Ta3Mo5 intermetallic (No. 139), (100) slab, film 4.5 angstroms in thickness | r²SCAN (remark: doubtful) | density of states within about 0.2 eV of the Fermi level: 1.212 states/eV per atom
Cu2HfSe3 (copper hafnium selenide) (No. 11) | r2SCAN+D3(BJ) | lattice constant a: 6.989 Å | lattice constant b: 3.745 Å | lattice constant c: 9.937 Å
Hf4ZnGa intermetallic (No. 124), (101) slab, film 6.1 angstroms in thickness | HSE03 | calculated band gap: 0.00 eV
AgIn2NaS6Zn2 (No. 6) | PET-MAD-S 1.6 (machine-learned potential) | formation energy: -0.87 eV/atom
stibnite Sb2S3 (Pnma), Ir substituting for Sb (3-fold site), 1 in 24 | DD-RSH-CAM | calculated widest gap near the Fermi level: 1.652 eV | calculated gap between filled and empty levels: 1.652 eV; vs experiment: undoped Sb2S3 (orthorhombic, Pnma): band gap = 1.72 eV (298 K, direct)
Ru4FeIr4 (I4/mmm) | GGA-PBEsol | lowest optical phonon at the zone centre (negative if imaginary): 127.1 cm⁻¹
K2Cr2O7 (potassium chromium oxide) (No. 15), neutral Cr-site vacancy (V_{Cr}), supercell size: 44 atoms | r2SCAN+rVV10 | net spin moment of the cell: 6 μB | largest spin moment on one atom: 1.700 μB
Be2HgZnTe4 (beryllium mercury zinc telluride) (No. 156) | PET-MAD-S 1.6 (machine-learned potential) | bulk modulus: 48 GPa